| compound | space group | system | theory | remark | result | experiment |
|---|---|---|---|---|---|---|
| LuLaO₃ | No. 156 | +1.6% biaxial (0001) strain at constant perpendicular cell length | MACE-MPA-0 (machine-learned potential) | without LO-TO splitting | highest Γ-point phonon frequency 495 cm⁻¹ | - |
| Cs2Pb2Cl3Br3 | Cm | - | DFT (LDA) | - | hole conductivity effective mass (directional harmonic mean) 0.189 mₑ | - |
| RhCo | R-3m | +3% biaxial strain in the (0001) plane | WC | - | average DOS within approximately ±0.2 eV of the Fermi level 1.576 states/eV per atom; mean Fermi velocity ⟨v_F⟩ 3.313 10⁵ m/s; spin polarization near the Fermi level -32.06 %; largest single-site spin moment (m_max) 1.915 μB | - |
| β-quartz SiO₂ | - | under biaxial strain of +1% in the (0001) plane | HSE06@PBE | - | calculated band-gap energy 7.4 eV | unstrained SiO2 (hexagonal, P3121): band gap = 8.9 eV (direct) |
| 4H diamond (C) | - | - | DFT-r2SCAN | - | calculated band-gap energy 4.8 eV | C (phase not stated): band gap = 5.4 eV |
| Au₄CeSi₂ | No. 65 | under biaxial strain of -1.5% in the (100) plane | SevenNet-l3i5 (machine-learned potential) | - | average volume per atom 19 Å^3/atom | - |
| Nb₂PdS₆ | - | two-dimensional crystal, +2% in-plane biaxial strain | rev-vdW-DF2 | - | work function Φ 5.9 eV | - |
| Y2ScInN4 | Cm | -2.25% uniaxial strain along [100] | DFT-PBE | - | longest Sc–neighbour distance in the first coordination sphere 2.379 angstrom; average lateral strain 0.516 % | - |
| TaInO₄ | No. 65 | - | PBEsol0 | - | calculated E_g^dir 4.824 eV | - |
| HfSTe | No. 160 | - | DFT (LDA) | - | calculated band-gap energy 0.0 eV | - |
| Na3Li3P2 | P3m1 | - | RPBE | - | electron effective mass m* 0.16 mₑ | - |
| delafossite AlAuO₂ | No. 166 | at p = 3 GPa | DFT-PBE | doubtful | average DOS within approximately ±0.2 eV of the Fermi level 0.049 states/eV per atom | - |
| WS₃ | No. 221 | under biaxial strain of +2.4% in the (111) plane | PET-OMAD-S (machine-learned potential) | without LO-TO splitting | highest Γ-point phonon frequency 385 cm⁻¹ | - |
| Ni₂PtMn | No. 47 | - | DFT-PBE | - | magnetic moment per atom 1.2 μB/atom | - |
| GeSiN₂O | No. 8 | +1.5% axial strain in the [010] direction | DFT-PBE | - | energy relative to the unstrained structure 1.736 meV per atom; uniaxial stress (tension positive) 3.085 GPa | - |
| ordered Ga₀.₂Al₀.₈As₀.₈Sb₀.₂ | No. 160 | -2.4% biaxial (0001) strain at constant perpendicular cell length | DFT-PBE | - | energy relative to the unstrained structure 14.42 meV per atom; avg. in-plane stress (+ = tension) -4.049 GPa | - |
| InBNP | P3m1 | - | SevenNet-l3i5 (machine-learned potential) | doubtful: it includes the strain energy of another functional's geometry | formation energy from the elements 0.2 eV atom⁻¹ | - |
| VTiO₄ | No. 11 | under biaxial strain of -4.5% in the (100) plane | DFT-PBE | doubtful: the cell's symmetry or starting geometry may have kept it from a lower structure | lattice parameter a 6.153 angstrom; ρ_calc 2.878 g/cc; average nearest-neighbor distance 1.782 angstrom; minimum distance from V to its nearest neighbors 1.704 angstrom; longest V–neighbour distance in the first coordination sphere 1.914 angstrom; lattice strain Δd/d_0 of the (100) planes 4.552 % | - |
| GaAlNP | P3m1 | - | DFT (LDA) | - | average volume per atom 15 Å^3/atom | - |
| ordered Ta₀.₅Nb₀.₅O₂ | No. 47 | at p = 6 GPa | DFT-r2SCAN | - | longest O–neighbour distance in the first coordination sphere 2.083 angstrom; volume change -2.142 % | - |
| Ti3VO8 | P-4m2 | at 2.5 GPa | RPBE | - | magnetic moment per atom 0.1 μB/atom | - |
| NiPdPtFe | No. 47 | +2% axial strain in the [001] direction | EAM (force field) | - | average volume per atom 13 Å^3/atom | - |
| ordered Ta₀.₇₅Nb₀.₂₅NO | No. 8 | under biaxial strain of +3% in the (001) plane | HSE06@PBE | - | calculated band-gap energy 3.3 eV | - |
| InGaNSb | Pmm2 | - | PW91 | doubtful: it includes the strain energy of another functional's geometry | formation energy from the elements 0.1 eV atom⁻¹ | - |